DFT-PBEsol gives GaSc<sub>2</sub>P (Cmcm) (+1% (001) biaxial strain, out-of-plane dimension fixed) an electronic DOS in a window of about ±0.2 eV centered on the Fermi energy of 0.489 states/eV per atom, a strain energy per atom of 2.400 meV atom⁻¹ and an average in-plane stress (σ<sub>xx</sub> + σ<sub>yy</sub>)/2 (tensile > 0) of 1.928 GPa. LAK predicts that Al<sub>2</sub>Co<sub>3</sub>Ge<sub>2</sub> (Immm) has an electronic DOS in a window of about ±0.2 eV centered on the Fermi energy of 0.398 states/eV per atom. DFT (LDA) predicts that WC-type zirconium monotelluride has an electronic DOS in a window of about ±0.2 eV centered on the Fermi energy of 0.140 states/eV per atom. HSE12s gives AuRh<sub>2</sub>Zr (P4/mmm) an electronic DOS in a window of about ±0.2 eV centered on the Fermi energy of 0.667 states/eV per atom and an average Fermi velocity of 3.814 10⁵ m/s. DFT-PBEsol gives Ti<sub>5</sub>Te (Cmmm) (at 12 GPa) an electronic DOS in a window of about ±0.2 eV centered on the Fermi energy of 1.327 states/eV per atom. DFT-PBEsol predicts that Sn<sub>2</sub>TiVC<sub>4</sub> (P3m1) has an electronic DOS in a window of about ±0.2 eV centered on the Fermi energy of 0.362 states/eV per atom. AM05 predicts that ZnBa<sub>4</sub> (I4/mmm) has an electronic DOS in a window of about ±0.2 eV centered on the Fermi energy of 1.252 states/eV per atom. DFT-r2SCAN gives In<sub>3</sub>AgLa<sub>2</sub> (P3m1) (at 3 GPa) an electronic DOS in a window of about ±0.2 eV centered on the Fermi energy of 0.158 states/eV per atom.